compound & symmetry & case & method & N(E) within ~0.4 eV of E$_F$ [states/eV per atom] \\
\hline
Pt$_6$Ca$_2$Si$_3$ & #157 & $\mathrm{Sn_{Si}}$, site fraction 1/9 & GGA-PBEsol & 0.401 \\